First-principles data

| Crystal | Symmetry | Case | Method | Defect formation energy [eV] |
|---|---|---|---|---|
| Au₁₄CuGe | Amm2, #38 | neutral point defect Va_Au (site 4 of 7), 32-atom cell, from the pure elements | PBEsol | 0.41 |